formula & symmetry & method & E$_f$ [eV/atom] & experimental value \\
\hline
Tl2FeVF6 & I4/mmm & r2SCAN+U & -2.46 & - \\
monoclinic CuPt$_3$Pd$_4$ & C2/m & DFT-r2SCAN & -0.05 & - \\
K3Na2InBr6 & C2/m & r2SCAN+rVV10 & -1.68 & - \\
cubic EuLiRb$_2$I$_6$ & Fm$\bar{3}$m & r2SCAN+rVV10 & -1.49 & - \\
CaSc5Ga6 & C2/m & DFT-r2SCAN & -0.59 & - \\
HfZr2Rh & P4/mmm & DFT-r2SCAN & -0.42 & - \\
cubic SnPd$_4$Se$_8$ & F$\bar{4}$3m & DFT-r2SCAN & -0.27 & - \\
Li4Zn(PO4)2 & P21/c & DFT-r2SCAN & -2.47 & - \\
Be2As2O7 & C2/c & DFT-r2SCAN & -1.86 & - \\
monoclinic VCrO$_3$ & C2 & r2SCAN+U & -2.44 & - \\
monoclinic AcSm$_2$Cs$_3$Se$_6$ & C2/m & r2SCAN+rVV10 & -2.05 & - \\
B2 TiRh & Pm-3m & DFT-r2SCAN & -0.77 & TiRh (phase not stated): formation enthalpy = -143 kJ/mol (calorimetry at 1400 K, high-temperature mixing calorimetry) \\
monoclinic BiCl & C2/m & r2SCAN+rVV10 & -0.78 & BiCl (phase not stated): formation enthalpy = -31.2 kcal/mol (single crystal, 298 K) \\
BaIr2GaAs & I4mm & DFT-r2SCAN & -0.72 & - \\
tetragonal IrMg$_2$ & I4/mcm & DFT-r2SCAN & -0.34 & - \\
tetragonal Bi$_2$Y$_3$As & I4/mmm & r2SCAN+rVV10 & -1.32 & - \\
orthorhombic Mo$_6$W$_3$Nb$_2$Ta & Immm & DFT-r2SCAN & -0.12 & - \\
monoclinic PdCsI$_2$Br$_6$ & C2 & r2SCAN+rVV10 & -0.53 & - \\
monoclinic Cr$_2$Ac$_3$LiO$_9$ & C2 & r2SCAN+U & -3.05 & - \\
hexagonal Zn$_3$Mg$_6$Ba$_2$ & P$\bar{6}$2m & DFT-r2SCAN & -0.06 & - \\
tetragonal Rh$_2$ThSi$_2$ & I4/mmm & DFT-r2SCAN & -1.14 & - \\
monoclinic RhSrBaO$_3$ & C2/m & DFT-r2SCAN & -2.24 & - \\
tetragonal PtPdHf & I4mm & DFT-r2SCAN & -1.00 & - \\
cubic Zn$_2$IrRh & Fm$\bar{3}$m & DFT-r2SCAN & -0.31 & - \\